First-principles data

Within PBE0-D3(BJ)//ωB97X-D3(BJ), the gas-phase dissociative ionization e⁻ + InF3(thf) → InF3 + THF⁺ + 2 e⁻ (thf: tetrahydrofuran) (remark: not checked against measurements) is found to have a 0 K thermochemical limit for the reaction of 10.33 eV.

Within CCSD(T)//ωB97X-D3(BJ), the gas-phase dissociative electron attachment e⁻ + P(OMe)2 → P(OMe)⁻ + OCH3 (remark: not checked against measurements) is found to have a 0 K thermochemical limit for the reaction of 2.93 eV.

Within B2GP-PLYP-D3(BJ)//ωB97X-D3(BJ), the gas-phase dissociative electron attachment e⁻ + SiMe2Et → SiMe2⁻ + C2H5 (remark: not checked against measurements) is found to have a 0 K thermochemical limit for the reaction of 2.11 eV.

the gas-phase dissociative electron attachment e⁻ + Co(O)H → CoH + O⁻ was studied in ωB97M-V//ωB97X-D3(BJ) (remark: not checked against measurements; unsure, as CCSD(T) disagrees), where its 0 K thermochemical limit for the reaction equals 2.18 eV.

the gas-phase ion-pair formation e⁻ + Si(nPr)Cl3 → Si(nPr)Cl2⁺ + Cl⁻ + e⁻ was studied in CCSD(T)//ωB97X-D3(BJ) (remark: not checked against measurements), where its 0 K thermochemical limit for the reaction equals 8.31 eV.

Within B2GP-PLYP-D3(BJ)//ωB97X-D3(BJ), the electron-induced dipolar dissociation of gaseous ZnCl2(CO) into Cl⁻ and ZnCl(CO)⁺ (remark: not checked against measurements) is found to have a 0 K thermochemical limit for the reaction of 7.99 eV.

Within CCSD(T)//ωB97X-D3(BJ), the gas-phase dissociative ionization e⁻ + 1-C6H12 → CH3CH2CH2CHCHCH2⁺ + H + 2 e⁻ (parent molecule: 1-hexene) is found to have a 0 K thermochemical limit for the reaction of 10.92 eV.

Within r2SCAN-D4//ωB97X-D3(BJ), the gas-phase dissociative ionization e⁻ + CuF(dmap) → Cu(dmap)⁺ + F + 2 e⁻ (dmap: 1-dimethylamino-2-propoxo) (remark: not checked against measurements) is found to have a 0 K thermochemical limit for the reaction of 11.53 eV.

Within PBE0-D3(BJ)//ωB97X-D3(BJ), the gas-phase electron-impact dissociative ionization e + TeCl(NCO) → TeCl⁺ + NCO + 2e (remark: not checked against measurements) is found to have a 0 K thermochemical limit for the reaction of 11.32 eV.

the gas-phase ion-pair formation e⁻ + Si(O)H(OH) → SiO(OH)⁺ + H⁻ + e⁻ was studied in CCSD(T)//ωB97X-D3(BJ) (remark: not checked against measurements), where its 0 K thermochemical limit for the reaction equals 12.13 eV.

Within ωB97M-V//ωB97X-D3(BJ), dissociative ionization of gas-phase LaCl2Br by electron impact to give LaCl2⁺ + Br + 2e⁻ (remark: not checked against measurements) is found to have a 0 K thermochemical limit for the reaction of 10.54 eV.

Within r2SCAN-D4//ωB97X-D3(BJ), the gas-phase ion-pair formation e⁻ + Co(MeCp)(CO)2 → Co(MeCp)(CO)⁻ + CO⁺ + e⁻ (remark: not checked against measurements; the double hybrid and the other functionals disagree) is found to have a 0 K thermochemical limit for the reaction of 14.82 eV.

the gas-phase dissociative ionization e⁻ + MoCl3(OMe) → MoCl3 + OCH3⁺ (rearranged) + 2 e⁻ was studied in PBE0-D3(BJ)//ωB97X-D3(BJ) (remark: not checked against measurements), where its 0 K thermochemical limit for the reaction equals 10.52 eV.

the gas-phase ion-pair formation e⁻ + CuF(dmap) → CuF⁻ + dmap⁺ (rearranged) + e⁻ (dmap: 1-dimethylamino-2-propoxo) was studied in r2SCAN-D4//ωB97X-D3(BJ) (remark: not checked against measurements), where its 0 K thermochemical limit for the reaction equals 7.22 eV.

the gas-phase ion-pair formation e⁻ + HfCp(OH)2 → HfCp(OH)⁺ + OH⁻ + e⁻ was studied in B2GP-PLYP-D3(BJ)//ωB97X-D3(BJ) (remark: not checked against measurements), where its 0 K thermochemical limit for the reaction equals 9.84 eV.

Within B2GP-PLYP-D3(BJ)//ωB97X-D3(BJ), the gas-phase ion-pair formation e⁻ + CH2ClBr → CHClBr⁺ + H⁻ + e⁻ (remark: not checked against measurements) is found to have a 0 K thermochemical limit for the reaction of 11.63 eV.

the gas-phase dissociative ionization e⁻ + TiCl2(NEt2) → TiCl(NEt2) + Cl⁺ + 2 e⁻ was studied in r2SCAN-D4//ωB97X-D3(BJ) (remark: not checked against measurements), where its 0 K thermochemical limit for the reaction equals 17.94 eV.

Within PBE0-D3(BJ)//ωB97X-D3(BJ), the gas-phase dissociative electron attachment e⁻ + SnMeF → SnF⁻ + CH3 (remark: not checked against measurements) is found to have a 0 K thermochemical limit for the reaction of 1.21 eV.

the gas-phase dissociative ionization e⁻ + SnH2(NMe3) → SnH2⁺ (as loosely held pieces) + NMe3 + 2 e⁻ was studied in PBE0-D3(BJ)//ωB97X-D3(BJ) (remark: not checked against measurements), where its 0 K thermochemical limit for the reaction equals 8.79 eV.

Within r2SCAN-D4//ωB97X-D3(BJ), the gas-phase dissociative ionization e⁻ + MoCl(NMe2) → Mo(NMe2) + Cl⁺ + 2 e⁻ (remark: not checked against measurements) is found to have a 0 K thermochemical limit for the reaction of 17.63 eV.

Within ωB97M-V//ωB97X-D3(BJ), the gas-phase dissociative ionization e⁻ + SiCl(NH2)3 → SiCl(NH2)2⁺ + NH2 + 2 e⁻ (remark: not checked against measurements) is found to have a 0 K thermochemical limit for the reaction of 10.89 eV.

the gas-phase dissociative electron attachment e⁻ + SbH2Ph → SbH2⁻ + Ph was studied in r2SCAN-D4//ωB97X-D3(BJ) (remark: not checked against measurements), where its 0 K thermochemical limit for the reaction equals 1.28 eV.

Within B2GP-PLYP-D3(BJ)//ωB97X-D3(BJ), the reaction SnHI2(g) + e⁻ → SnHI(g) + I⁻(g) (remark: not checked against measurements) is found to have a 0 K thermochemical limit for the reaction of -1.53 eV.

Within B2GP-PLYP-D3(BJ)//ωB97X-D3(BJ), the gas-phase dissociative ionization e⁻ + BMe2(NHMe) → BMe2 + NHMe⁺ (rearranged) + 2 e⁻ (remark: not checked against measurements) is found to have a 0 K thermochemical limit for the reaction of 11.48 eV.

the gas-phase dissociative ionization e⁻ + NiCl2(NHMe2) → NiCl2 + HNMe2⁺ + 2 e⁻ was studied in PBE0-D3(BJ)//ωB97X-D3(BJ) (remark: not checked against measurements), where its 0 K thermochemical limit for the reaction equals 9.46 eV.

Within ωB97M-V//ωB97X-D3(BJ), the gas-phase dissociative electron attachment e⁻ + PdBr → Pd + Br⁻ (remark: not checked against measurements) is found to have a 0 K thermochemical limit for the reaction of -0.96 eV.

the gas-phase dissociative ionization e⁻ + AlMe2Br → AlMeBr⁺ + CH3 + 2 e⁻ was studied in ωB97M-V//ωB97X-D3(BJ) (remark: not checked against measurements), where its 0 K thermochemical limit for the reaction equals 10.34 eV.

Within ωB97M-V//ωB97X-D3(BJ), the gas-phase ion-pair formation e⁻ + SiEtCl3 → SiEtCl2⁺ + Cl⁻ + e⁻ (remark: not checked against measurements) is found to have a 0 K thermochemical limit for the reaction of 8.32 eV.

Within ωB97M-V//ωB97X-D3(BJ), the gas-phase dissociative ionization e⁻ + RuMeCl2 → RuCl2⁺ + CH3 + 2 e⁻ (remark: not checked against measurements) is found to have a 0 K thermochemical limit for the reaction of 11.62 eV.

Within CCSD(T)//ωB97X-D3(BJ), the gas-phase electron-impact dissociative ionization e + NbO2(OH) → NbO2⁺ + OH + 2e (remark: not checked against measurements; some of this molecule's thresholds have a large triples correction) is found to have a 0 K thermochemical limit for the reaction of 12.70 eV.

Within r2SCAN-D4//ωB97X-D3(BJ), the gas-phase dissociative ionization e⁻ + BBr3(NCMe) → BBr2(NCMe) + Br⁺ + 2 e⁻ (NCMe: acetonitrile) (remark: not checked against measurements) is found to have a 0 K thermochemical limit for the reaction of 14.54 eV.

the gas-phase dissociative electron attachment e⁻ + WCp(CO)(NO) → W(CO)(NO) + Cp⁻ was studied in B2GP-PLYP-D3(BJ)//ωB97X-D3(BJ) (remark: not checked against measurements; the double hybrid and the other functionals disagree; a ground state's spin is unsure; spin-contaminated), where its 0 K thermochemical limit for the reaction equals 4.12 eV.